Simulation summary

Q: What does SG4 give for cubic Ta3In (Pm-3n)?
A: The electronic DOS in a window of about ±0.4 eV centered on the Fermi energy is 1.223 states/eV per atom.

Q: What does rMS-RPBEl give for Ge substituting for Sb in TiPd2Sb (P4/mmm) (1 in 8)?
A: The electronic DOS in a window of about ±0.4 eV centered on the Fermi energy is 0.678 states/eV per atom.

Q: What does HSE give for Fe_Pt in monoclinic Hf2PtGe2 (C2/m) (doped with 16.7% iron)?
A: The electronic DOS in a window of about ±0.4 eV centered on the Fermi energy is 0.282 states/eV per atom.

Task: estimate the r²SCAN-L result for Ga_Pt (10-fold site) in tetragonal Pt8Al21 (I41/a) (substitution level 1/16).
Answer: electronic DOS in a window of about ±0.4 eV centered on the Fermi energy 0.225 states/eV per atom

Task: estimate the HSE result for V_Sc (q = 0) (site 3 of 3) in monoclinic Sc8C5 (C2/m) (26 atoms/cell).
Answer: electronic DOS in a window of about ±0.4 eV centered on the Fermi energy 0.226 states/eV per atom

Q: What does r²SCAN give for La_Ba in monoclinic Ba2Mg6In (C2/m) (substitution level 1/8)?
A: The electronic DOS in a window of about ±0.4 eV centered on the Fermi energy is 0.584 states/eV per atom.

Task: estimate the HSE result for Re_Ge in monoclinic copper germanium telluride (Cu2GeTe3) (Cm) (substitution level 1/5).
Answer: electronic DOS in a window of about ±0.4 eV centered on the Fermi energy 0.133 states/eV per atom

Q: What does HSE give for Bi_Cu (q = 0) in hexagonal BaCuBi (P-6m2) (24 atoms/cell)?
A: The electronic DOS in a window of about ±0.4 eV centered on the Fermi energy is 0.216 states/eV per atom.

Q: What does TM give for orthorhombic Mn3Fe2Ge3 (Fmmm)?
A: The electronic DOS in a window of about ±0.4 eV centered on the Fermi energy is 0.628 states/eV per atom, the spin polarization around the Fermi energy is -23.49 % and the maximum spin magnetic moment on a single atom is 2.189 μ_B.

Task: estimate the r²SCAN result for tetragonal AuAg2In (I-4m2).
Answer: electronic DOS in a window of about ±0.4 eV centered on the Fermi energy 0.288 states/eV per atom

Q: What does HSE give for Ca_Ir in hexagonal MoIr3 (P63/mmc) (substitution level 1/18)?
A: The electronic DOS in a window of about ±0.4 eV centered on the Fermi energy is 0.512 states/eV per atom.

Task: estimate the HISS result for NbIr (P4/mmm).
Answer: electronic DOS in a window of about ±0.4 eV centered on the Fermi energy 0.676 states/eV per atom

Q: What does TASK give for hexagonal Ti4SnC2Se (P-6m2)?
A: The electronic DOS in a window of about ±0.4 eV centered on the Fermi energy is 0.401 states/eV per atom.

Q: What does SOGGA11 give for orthorhombic Sr2Pd3P3 (Immm)?
A: The electronic DOS in a window of about ±0.4 eV centered on the Fermi energy is 0.407 states/eV per atom.

Q: What does GGA-PBEsol give for Cd_Pd (next to 4 Hf and 8 Pd) in tetragonal ScHfPd6 (P4/mmm) (substitution level 1/24) (remark: doubtful: the average over energy may be far from the value at the Fermi level itself, and can even change the other way)?
A: The electronic DOS in a window of about ±0.4 eV centered on the Fermi energy is 0.179 states/eV per atom.

Task: estimate the optPBE-vdW result for Nb_Ti in tetragonal Ti2InAl (P4/mmm) (substitution level 1/16).
Answer: electronic DOS in a window of about ±0.4 eV centered on the Fermi energy 0.800 states/eV per atom

Task: estimate the LDA result for triclinic Y4CTe2 (P-1).
Answer: electronic DOS in a window of about ±0.4 eV centered on the Fermi energy 0.697 states/eV per atom

Task: estimate the MS-PBEl result for V_S (q = 0) (site 5 of 5) in monoclinic Nb2W2S5Se3 (Cm) (24 atoms/cell).
Answer: electronic DOS in a window of about ±0.4 eV centered on the Fermi energy 0.208 states/eV per atom

Task: estimate the r²SCAN result for Zr10Ga2Cd3In (Fmm2).
Answer: electronic DOS in a window of about ±0.4 eV centered on the Fermi energy 1.121 states/eV per atom and ΔE_mix vs. I4/mcm Zr5GaCd2 and I4/mcm Zr5GaIn2 -0.022 meV atom⁻¹

Task: estimate the HSE12s result for monoclinic hafnium disilicide (HfSi2) (C2/c).
Answer: electronic DOS in a window of about ±0.4 eV centered on the Fermi energy 0.221 states/eV per atom

Q: What does r²SCAN give for orthorhombic Ca2Pd4Ge3Si (C222)?
A: The electronic DOS in a window of about ±0.4 eV centered on the Fermi energy is 0.429 states/eV per atom.

Q: What does rVV10 give for AlB7N4P4 (Cm)?
A: The electronic DOS in a window of about ±0.4 eV centered on the Fermi energy is 0.077 states/eV per atom.

Q: What does r²SCAN give for Ti6PdSn (Pm-3)?
A: The electronic DOS in a window of about ±0.4 eV centered on the Fermi energy is 1.117 states/eV per atom.

Q: What does WC give for rhombohedral Ru2Ni2Cu3 (R3m)?
A: The electronic DOS in a window of about ±0.4 eV centered on the Fermi energy is 1.060 states/eV per atom.